{"compound": "amorphous gallium-zinc oxide (1:5 Ga:Zn)", "system": "Zn atom (with a share of the trapped electrons; neighbours O at 1.98, 2.07 and 2.09 Å; nearest metal Zn at 2.54 Å; 1.74 Å from the defect) at an O vacancy (charge 0; the missing O was bonded to 4 Zn; nearest metals Zn at 1.3 Å, Zn at 1.7 Å, Zn at 1.8 Å, Zn at 2.9 Å and Zn at 3.5 Å)", "method": "LAK ΔSCF on r²SCAN geometries", "remark": "not checked against measurements; a learned potential made the glass", "Zn 2p chemical shift in binding energy, referenced to the average of all Zn sites in the defect-free film [eV]": -0.17}
{"compound": "all-amorphous Al2O3-on-InGaZn4O7 stack", "system": "Zn atom (bonded to 3 O at 1.89 to 1.96 Å; 2.5 Å from the defect's centre; 3.1 Å into the amorphous InGaZn4O7 from the interface) at an O vacancy (charge +2; 2.2 Å into the amorphous InGaZn4O7 from the interface) in a stack", "method": "HSE06 ΔSCF", "remark": "atoms' shifts narrowly missed their lab check; one small model of the interface", "Zn 2p BE shift vs. the same atom without the defect [eV]": 1.48}
{"compound": "amorphous 2:1:3 indium-gallium-zinc oxide", "system": "Zn atom (neighbours O at 1.98, 2.04, 2.05 and 2.07 Å; nearest metal Ga at 2.86 Å; 2.27 Å from the defect) at an O vacancy (charge +2; the missing O was bonded to 1 In, 1 Ga and 2 Zn; nearest metals Zn at 2.1 Å, Zn at 2.3 Å, In at 2.4 Å, Ga at 2.4 Å and Zn at 3.3 Å)", "method": "r²SCAN ΔSCF", "remark": "not checked against measurements; a learned potential made the glass; without the cell's charged background, about 0.2 eV higher per unit of positive charge", "Zn 2p chemical shift in binding energy, referenced to the average of all Zn sites in the defect-free film [eV]": 0.60}
{"compound": "amorphous indium-zinc oxide (1:3 In:Zn)", "system": "Zn atom (neighbours O at 1.91, 2.00, 2.07 and 2.41 Å; H at 1.65 Å; nearest metal Zn at 2.86 Å; 1.65 Å from the defect) at an O vacancy with one H 3.7 Å away (charge -1; as H on metal; the missing O was bonded to 4 Zn; the metals nearest to the vacant site are Zn at 1.3 Å, Zn at 1.7 Å, Zn at 1.7 Å, Zn at 2.8 Å and In at 3.3 Å)", "method": "HSE06 ΔSCF on r²SCAN geometries", "remark": "not checked against measurements; a learned potential made the glass; it may ionize in a larger cell; metals trap two of the electrons, and in HSE06 such forms are almost never as stable as charge +1; includes a lasting rearrangement of the glass; without the cell's charged background, about 0.2 eV higher per unit of positive charge", "Zn 2p chemical shift in binding energy, referenced to the average of all Zn sites in the defect-free film [eV]": -0.30}
{"compound": "amorphous 3:2:1 indium-gallium-zinc oxide", "system": "Zn atom (neighbours O at 2.08, 2.08, 2.09, 2.09, 2.13 and 2.47 Å; nearest metal In at 2.99 Å), quenched structure 5, no defects", "method": "HSE06 ΔSCF on r²SCAN geometries", "remark": "not checked against measurements; a learned potential made the glass", "Zn 2p chemical shift in binding energy, referenced to the average of all Zn sites in the defect-free film [eV]": -0.04}
{"compound": "amorphous gallium-zinc oxide (2:1 Ga:Zn)", "system": "Zn atom (with a share of the trapped electrons; neighbours O at 2.01, 2.10 and 2.11 Å; nearest metal Ga at 2.40 Å; 1.58 Å from the defect) at an O vacancy with one H 2.5 Å away (charge -1; as H on metal; the missing O was bonded to 2 Ga and 2 Zn; the metals nearest to the vacant site are Zn at 1.6 Å, Ga at 2.1 Å, Ga at 2.2 Å, Zn at 2.4 Å and Ga at 3.6 Å)", "method": "HSE06 ΔSCF on r²SCAN geometries", "remark": "not checked against measurements; a learned potential made the glass; metals trap two of the electrons; without the cell's charged background, about 0.2 eV higher per unit of positive charge", "Zn 2p chemical shift in binding energy, referenced to the average of all Zn sites in the defect-free film [eV]": -0.11}
{"compound": "amorphous Ga-Zn oxide (Ga:Zn = 1:1)", "system": "Zn atom (with a share of the trapped electrons; neighbours O at 2.03, 2.09 and 2.36 Å; nearest metal Zn at 2.40 Å; 2.82 Å from the defect) at an O vacancy holding one H (charge -1; as H on metal; the missing O was bonded to 2 Ga and 2 Zn; nearest metals Ga at 1.7 Å, Zn at 2.1 Å, Ga at 2.3 Å, Zn at 2.4 Å and Zn at 2.8 Å)", "method": "LAK ΔSCF on r²SCAN geometries", "remark": "not checked against measurements; a learned potential made the glass; it may ionize in a larger cell; metals trap two of the electrons; without the cell's charged background, about 0.2 eV higher per unit of positive charge", "Zn 2p chemical shift in binding energy, referenced to the average of all Zn sites in the defect-free film [eV]": -0.19}
{"compound": "amorphous Al2O3 on amorphous InGaZnO4", "system": "Zn atom (bonded to 3 O at 1.91 to 2.11 Å and 1 S at 2.27 Å; bonded to the added S; 1.7 Å into the amorphous InGaZnO4 from the interface) at an O vacancy with added S (charge 0; 2.6 Å into the amorphous InGaZnO4 from the interface) in a stack", "method": "r²SCAN ΔSCF on HSE06 geometries", "remark": "atoms' shifts narrowly missed their lab check; one small model of the interface", "Zn 2p BE shift vs. the same atom without the defect [eV]": 0.09}
{"compound": "amorphous 3:1:1 indium-gallium-zinc oxide", "system": "Zn atom (neighbours O at 2.03, 2.06, 2.09, 2.12 and 2.22 Å; nearest metal In at 3.07 Å), quenched structure 6, no defects", "method": "HSE06 ΔSCF on r²SCAN geometries", "remark": "not checked against measurements; a learned potential made the glass", "Zn 2p chemical shift in binding energy, referenced to the average of all Zn sites in the defect-free film [eV]": 0.13}
{"compound": "wurtzite aluminum nitride", "system": "C_N–Zn_Al complex, charge 0, atom: Zn with 3 N at 1.96 Å and 1 C at 2.24 Å, part of the defect", "method": "r²SCAN ΔSCF", "remark": "such values missed their lab check, which had only other elements; the ground state's spin is unsure", "Zn 2p core-level binding energy shift relative to substitutional Zn on the Al site in charge state -1 [eV]": 1.34, "Zn 2p initial-state CLS vs. Zn_Al (q = -1) [eV]": 2.03, "core-hole screening contribution to the Zn 2p binding-energy shift with respect to substitutional Zn_Al with charge -1 [eV]": -0.69}
{"compound": "amorphous In-Ga-Zn oxide (In:Ga:Zn = 1:1:4)", "system": "Zn atom (neighbours O at 1.97, 1.99, 2.27 and 2.29 Å; H at 1.64 Å; nearest metal Ga at 2.87 Å; 1.64 Å from the defect) at interstitial H (charge -1; as H on metal; nearest metals Zn at 1.6 Å, Zn at 1.7 Å, In at 2.9 Å, In at 2.9 Å and Zn at 3.0 Å)", "method": "LAK ΔSCF on r²SCAN geometries", "remark": "not checked against measurements; a learned potential made the glass; usually not the lowest form at this charge; without the cell's charged background, about 0.2 eV higher per unit of positive charge", "Zn 2p chemical shift in binding energy, referenced to the average of all Zn sites in the defect-free film [eV]": 0.18}
{"compound": "amorphous In-Ga-Zn oxide (In:Ga:Zn = 1:3:6)", "system": "Zn atom (neighbours O at 1.93, 1.95, 2.02 and 2.02 Å; nearest metal Zn at 2.77 Å), defect-free, quenched sample 7", "method": "LAK ΔSCF on r²SCAN geometries", "remark": "not checked against measurements; a learned potential made the glass", "Zn 2p chemical shift in binding energy, referenced to the average of all Zn sites in the defect-free film [eV]": 0.15}
{"compound": "amorphous In-Zn oxide (In:Zn = 1:5)", "system": "Zn atom (neighbours O at 1.98, 2.02, 2.04 and 2.25 Å; H at 1.85 Å; nearest metal In at 3.09 Å; 1.85 Å from the defect) at an O vacancy holding one H (charge -1; as H on metal; the missing O was bonded to 2 In and 1 Zn; nearest metals In at 1.7 Å, Zn at 1.8 Å, In at 2.6 Å, Zn at 2.8 Å and In at 3.0 Å)", "method": "r²SCAN ΔSCF", "remark": "not checked against measurements; a learned potential made the glass; it may ionize in a larger cell; metals trap two of the electrons, and in HSE06 such forms are almost never as stable as charge +1; without the cell's charged background, about 0.2 eV higher per unit of positive charge", "Zn 2p chemical shift in binding energy, referenced to the average of all Zn sites in the defect-free film [eV]": -0.29}
{"compound": "amorphous In-Ga-Zn oxide (In:Ga:Zn = 5:1:6)", "system": "Zn atom (with a share of the trapped electrons; neighbours O at 1.98, 2.00 and 2.00 Å; nearest metal Zn at 2.58 Å; 1.64 Å from the defect) at an O vacancy (charge 0; the missing O was bonded to 4 Zn; nearest metals Zn at 1.6 Å, Zn at 1.6 Å, Zn at 1.7 Å, Zn at 2.1 Å and Ga at 3.5 Å)", "method": "r²SCAN ΔSCF", "remark": "not checked against measurements; a learned potential made the glass", "Zn 2p chemical shift in binding energy, referenced to the average of all Zn sites in the defect-free film [eV]": 0.01}
{"compound": "amorphous indium-zinc oxide (1:1 In:Zn)", "system": "Zn atom (neighbours O at 1.92, 1.96, 2.00 and 2.07 Å; nearest metal Zn at 2.81 Å), quenched structure 5, no defects", "method": "LAK ΔSCF on r²SCAN geometries", "remark": "not checked against measurements; a learned potential made the glass", "Zn 2p chemical shift in binding energy, referenced to the average of all Zn sites in the defect-free film [eV]": -0.16}
{"compound": "all-amorphous Al2O3-on-In3GaZn2O8 stack", "system": "Zn atom (bonded to 4 O at 1.91 to 2.00 Å; 2.4 Å from the defect's centre; 6.6 Å into the amorphous In3GaZn2O8 from the interface) at interstitial H (charge +1; 6.8 Å into the amorphous In3GaZn2O8 from the interface) in a stack", "method": "PBEsol ΔSCF on HSE06 geometries", "remark": "atoms' shifts narrowly missed their lab check; one small model of the interface", "Zn 2p binding energy shift relative to the average inside the defect-free amorphous In3GaZn2O8 [eV]": 0.48, "initial-state Zn 2p CLS vs. the mean line of the defect-free a-In3GaZn2O8 interior [eV]": 0.39, "core-hole screening part of the zinc 2p XPS peak shift from the mean position inside the defect-free amorphous In3GaZn2O8 layer [eV]": 0.09}
{"compound": "amorphous gallium-zinc oxide (1:2 Ga:Zn)", "system": "Zn atom (with a share of the trapped electrons; neighbours O at 1.93, 2.03 and 2.07 Å; nearest metal Zn at 2.40 Å; 1.83 Å from the defect) at an O vacancy (charge 0; the missing O was bonded to 1 Ga and 3 Zn; nearest metals Zn at 1.7 Å, Zn at 1.8 Å, Zn at 1.9 Å, Ga at 3.0 Å and Zn at 3.2 Å)", "method": "LAK ΔSCF on r²SCAN geometries", "remark": "not checked against measurements; a learned potential made the glass; includes a lasting rearrangement of the glass", "Zn 2p chemical shift in binding energy, referenced to the average of all Zn sites in the defect-free film [eV]": -0.18}
{"compound": "amorphous indium-zinc oxide (2:1 In:Zn)", "system": "Zn atom (neighbours O at 1.92, 1.94 and 2.02 Å; H at 1.62 Å; nearest metal Zn at 2.61 Å; 1.62 Å from the defect) at interstitial H (charge -1; as H on metal; nearest metals Zn at 1.6 Å, Zn at 1.7 Å, In at 2.9 Å, In at 3.3 Å and Zn at 3.6 Å)", "method": "LAK ΔSCF on r²SCAN geometries", "remark": "not checked against measurements; a learned potential made the glass; usually not the lowest form at this charge; includes a lasting rearrangement of the glass; without the cell's charged background, about 0.2 eV higher per unit of positive charge", "Zn 2p chemical shift in binding energy, referenced to the average of all Zn sites in the defect-free film [eV]": 0.27}
{"compound": "amorphous 3:1:2 indium-gallium-zinc oxide", "system": "Zn atom (with a share of the trapped electrons; neighbours O at 1.99, 2.01 and 2.08 Å; nearest metal In at 2.69 Å; 1.78 Å from the defect) at an O vacancy holding one H (charge -1; as H on metal; the missing O was bonded to 1 In and 2 Zn; nearest metals Zn at 1.8 Å, In at 1.9 Å, Zn at 1.9 Å, In at 3.1 Å and Ga at 3.5 Å)", "method": "LAK ΔSCF on r²SCAN geometries", "remark": "not checked against measurements; a learned potential made the glass; it may ionize in a larger cell; metals trap two of the electrons, and in HSE06 such forms are almost never as stable as charge +1; without the cell's charged background, about 0.2 eV higher per unit of positive charge", "Zn 2p chemical shift in binding energy, referenced to the average of all Zn sites in the defect-free film [eV]": 0.15}
{"compound": "amorphous 1:1:2 indium-gallium-zinc oxide", "system": "Zn atom (neighbours O at 1.90, 1.96 and 2.00 Å; H at 1.64 Å; nearest metal Zn at 2.70 Å; 1.64 Å from the defect) at an O vacancy with one H 3.1 Å away (charge -1; as H on metal; the missing O was bonded to 1 In, 1 Ga and 2 Zn; the metals nearest to the vacant site are In at 1.7 Å, In at 2.1 Å, Zn at 2.2 Å, Ga at 2.7 Å and Zn at 3.2 Å)", "method": "HSE06 ΔSCF on r²SCAN geometries", "remark": "not checked against measurements; a learned potential made the glass; metals trap two of the electrons, and in HSE06 such forms are almost never as stable as charge +1; includes a lasting rearrangement of the glass; without the cell's charged background, about 0.2 eV higher per unit of positive charge", "Zn 2p chemical shift in binding energy, referenced to the average of all Zn sites in the defect-free film [eV]": -0.23}
{"compound": "amorphous indium-zinc oxide (1:2 In:Zn)", "system": "Zn atom (neighbours O at 1.85, 1.89 and 1.98 Å; nearest metal Zn at 2.91 Å; 2.8 Å from the defect) at interstitial H (charge +1; as a hydroxyl; nearest metals Zn at 2.3 Å, In at 2.7 Å, Zn at 2.8 Å, In at 2.9 Å and Zn at 3.0 Å)", "method": "HSE06 ΔSCF on r²SCAN geometries", "remark": "not checked against measurements; a learned potential made the glass; includes a lasting rearrangement of the glass; without the cell's charged background, about 0.2 eV higher per unit of positive charge", "Zn 2p chemical shift in binding energy, referenced to the average of all Zn sites in the defect-free film [eV]": 0.51}
{"compound": "zinc-blende GaAs", "space_group": "F-43m", "system": "Te on As's site next to Zn on Ga's site, charge 0, atom: Zn with 3 As at 2.41 Å and 1 Te at 2.68 Å, part of the defect", "method": "r²SCAN ΔSCF", "remark": "such values missed their lab check, which had only other elements; one k-point can split like atoms by about 0.3 eV", "Zn 2p core-level binding energy shift relative to substitutional Zn on the Ga site in charge state -1 [eV]": 0.47, "Zn 2p initial-state CLS vs. Zn_Ga (q = -1) [eV]": 0.46, "core-hole screening contribution to the Zn 2p binding-energy shift with respect to substitutional Zn_Ga with charge -1 [eV]": 0.01}
{"compound": "amorphous 2:1:1 indium-gallium-zinc oxide", "system": "Zn atom (neighbours O at 1.99, 2.02, 2.04, 2.05 and 2.15 Å; nearest metal Ga at 2.75 Å), quenched structure 8, no defects", "method": "HSE06 ΔSCF on r²SCAN geometries", "remark": "not checked against measurements; a learned potential made the glass", "Zn 2p chemical shift in binding energy, referenced to the average of all Zn sites in the defect-free film [eV]": -0.57}
{"compound": "amorphous In-Ga-Zn oxide (In:Ga:Zn = 1:4:1)", "system": "Zn atom (neighbours O at 1.94, 1.98, 2.01 and 2.10 Å; nearest metal Ga at 2.90 Å; 2.41 Å from the defect) at interstitial H (charge +1; as a hydroxyl; nearest metals Zn at 2.4 Å, In at 2.7 Å, In at 2.8 Å, Zn at 2.9 Å and Ga at 3.2 Å)", "method": "r²SCAN ΔSCF", "remark": "not checked against measurements; a learned potential made the glass; without the cell's charged background, about 0.2 eV higher per unit of positive charge", "Zn 2p chemical shift in binding energy, referenced to the average of all Zn sites in the defect-free film [eV]": 0.58}